DFT results

PET-OMat-S (machine-learned potential) run on CuAu-ordered GaAlN2 (space group P-4m2) finished: polycrystalline shear wave velocity = 4.991 km/s, Debye temperature derived from elastic moduli = 736.3 K
DFT-LDA run on Zn4SeTe3 (space group #25) finished: polycrystalline shear wave velocity = 2.172 km/s, Debye temperature derived from elastic moduli = 244.1 K
GGA-PBE run on WMo (space group #67) finished: polycrystalline shear wave velocity = 3.042 km/s, Debye temperature derived from elastic moduli = 401.2 K
optB88-vdW run on Mg3ZnO4 (space group #65) finished: polycrystalline shear wave velocity = 4.981 km/s, Debye temperature derived from elastic moduli = 767.6 K
GGA-PBEsol run on Na3F2Cl (space group C2/c) finished: polycrystalline shear wave velocity = 2.554 km/s, Debye temperature derived from elastic moduli = 335.2 K
GGA-PBE run on In2AlP2As (space group #156) finished: polycrystalline shear wave velocity = 2.755 km/s, Debye temperature derived from elastic moduli = 310.7 K
GGA-PBE run on Al3P2As (space group #156) finished: polycrystalline shear wave velocity = 4.002 km/s, Debye temperature derived from elastic moduli = 474.2 K
GFN1-xTB (tight binding) run on GeSi11 (space group P3m1) finished: polycrystalline shear wave velocity = 4.353 km/s, Debye temperature derived from elastic moduli = 513.5 K
r²SCAN run on CsCl-type RuHf finished: polycrystalline shear wave velocity = 2.812 km/s, Debye temperature derived from elastic moduli = 364.5 K
SevenNet-0 (machine-learned potential) run on Pd6Si2Ge (space group #143) (remark: doubtful: it relaxed to a cell whose proportions differ from the given one's by over 8%) finished: polycrystalline shear wave velocity = 1.550 km/s, Debye temperature derived from elastic moduli = 212.9 K
PET-OMat-S (machine-learned potential) run on CsKAgInCl6 (space group #129) finished: polycrystalline shear wave velocity = 1.456 km/s, Debye temperature derived from elastic moduli = 155.6 K
GGA-PBEsol run on SiGe (space group #44) finished: polycrystalline shear wave velocity = 3.789 km/s, Debye temperature derived from elastic moduli = 450.4 K